Calculated properties

r2SCAN molecular dynamics run on clean (111) surface of platinum, one impact of a neutral 6.8 eV Xe atom, 45° off normal, 0 K slab, initial line of flight 1.53 and 1.54 Å from two Pt atoms of the top layer, depth z positive into the slab from the outermost host atom (remark: one trajectory, not a mean) finished: E_kin,proj(t = 117.6 fs) = 3.87 eV, E_kin,proj(t = 134.5 fs) = 3.50 eV, E_kin,proj(t = 190.3 fs) = 3.96 eV, E_kin,proj(t = 243.3 fs) = 4.19 eV, E_kin,proj(t = 295.6 fs) = 4.19 eV, E_kin,proj(t = 348.1 fs) = 4.14 eV
r2SCAN molecular dynamics run on clean (110) surface of tungsten, one impact of a neutral 35 eV Ar atom, perpendicular impact on a slab at 0 K, lateral offsets of 0.87 Å from an uppermost W and 0.84 Å from W lying 2.1 Å below the top, depth positive below the highest host atom (remark: one trajectory, not a mean) finished: E_kin,proj(t = 29 fs) = 10.99 eV, E_kin,proj(t = 36.6 fs) = 14.85 eV, E_kin,proj(t = 51.9 fs) = 18.62 eV, E_kin,proj(t = 65.2 fs) = 20.36 eV, E_kin,proj(t = 71.8 fs) = 20.54 eV, E_kin,proj(t = 84.8 fs) = 20.57 eV
r2SCAN molecular dynamics run on (2×1)-reconstructed silicon (100) surface with one fluorine atom bonded to each dimer atom, one impact of a neutral 35 eV Ar atom, incident along the normal, on a line that passes 1.31 Å from Si 2.5 Å below the top and 0.63 Å from Si 3.9 Å below the top, slab at 0 K, depths below the host's highest atom, negative above it (remark: one trajectory, not a mean) finished: E_kin,proj(t = 1 fs) = 35.02 eV, E_kin,proj(t = 6 fs) = 34.94 eV, E_kin,proj(t = 11 fs) = 34.55 eV, E_kin,proj(t = 16.1 fs) = 33.73 eV, E_kin,proj(t = 21.2 fs) = 33.33 eV, E_kin,proj(t = 26.3 fs) = 33.32 eV